Calculated properties

| formula | symmetry | theory | result |
|---|---|---|---|
| Ca-Sc-Pd compound CaScPd6 | P4/mmm | r2SCAN | ρλ along the worst axis 13.1 ×10⁻¹⁶ Ω m² |
| Ti-Co-Al compound Ti11Co4Al9 | Cmmm | r2SCAN | ρλ along the worst axis 44.8 ×10⁻¹⁶ Ω m² |
| lithium niobium vanadium oxide Li3Nb4VO12 | P1 | r2SCAN+U | ρλ along the worst axis 75.2 ×10⁻¹⁶ Ω m²; transport spin polarisation -97 % |
| CuAl | P212121 | r2SCAN | ρλ along the worst axis 23.0 ×10⁻¹⁶ Ω m² |
| Sr2Cu3Ga5 | Ibam | r2SCAN | ρλ along the worst axis 18.6 ×10⁻¹⁶ Ω m² |
| CoMnCr2Se6 | R3 | r2SCAN | ρλ along the worst axis 62.4 ×10⁻¹⁶ Ω m²; transport spin polarisation 97 % |
| ordered Mg0.8Zn0.2Ga | P4/mmm | r2SCAN | ρλ along the worst axis 10.3 ×10⁻¹⁶ Ω m² |
| Sc-Au-Zn compound Sc5Au4Zn | P4/mmm | r2SCAN | ρλ along the worst axis 17.7 ×10⁻¹⁶ Ω m² |
| strontium chromium carbide SrCrC | P4/nmm | r2SCAN+rVV10 | ρλ along the worst axis 233 ×10⁻¹⁶ Ω m² |
| BaCu4Sb2 | R-3m | r2SCAN | ρλ along the worst axis 32.6 ×10⁻¹⁶ Ω m² |
| TaRhGe | P-6m2 | r2SCAN | ρλ along the worst axis 37.2 ×10⁻¹⁶ Ω m² |
| strontium silver silicide Sr3Ag2Si4 | C2/m | r2SCAN | ρλ along the worst axis 70.4 ×10⁻¹⁶ Ω m² |
| indium tantalum niobium sulfide In2Ta2NbS6 | R32 | r2SCAN | ρλ along the worst axis 795 ×10⁻¹⁶ Ω m² |
| La-Ru compound La4Ru3 | C2/m | r2SCAN | ρλ along the worst axis 72.0 ×10⁻¹⁶ Ω m² |
| La-Cu-Al compound La4CuAl | P21/m | r2SCAN | ρλ along the worst axis 27.9 ×10⁻¹⁶ Ω m² |
| zirconium manganese antimonide ZrMnSb2 | P-3m1 | r2SCAN | ρλ along the worst axis 20.6 ×10⁻¹⁶ Ω m²; transport spin polarisation 29 % |
| Ca2Mn2As2N | I4/mmm | r2SCAN | ρλ along the worst axis 64.4 ×10⁻¹⁶ Ω m² |
| Hf-Co-Zn compound HfCo6Zn5 | Cmmm | r2SCAN | ρλ along the worst axis 26.1 ×10⁻¹⁶ Ω m² |
| Nb-Co-Ir compound Nb2Co2Ir | P4/mbm | r2SCAN | ρλ along the worst axis 26.1 ×10⁻¹⁶ Ω m² |
| manganese nickel germanide MnNi9Ge2 | P4/mmm | r2SCAN | ρλ along the worst axis 16.9 ×10⁻¹⁶ Ω m²; transport spin polarisation 52 % |
| Cr3Mn | P4/mmm | r2SCAN | ρλ along the worst axis 18.6 ×10⁻¹⁶ Ω m²; transport spin polarisation 68 % |
| Ti-V compound Ti2V11 | R-3m | r2SCAN | ρλ along the worst axis 25.2 ×10⁻¹⁶ Ω m²; transport spin polarisation -29 % |
| Mg2NiIr3Si4 | P-4m2 | r2SCAN | ρλ along the worst axis 32.9 ×10⁻¹⁶ Ω m² |
| Sr2MgGa | P4/mmm | r2SCAN | ρλ along the worst axis 25.5 ×10⁻¹⁶ Ω m² |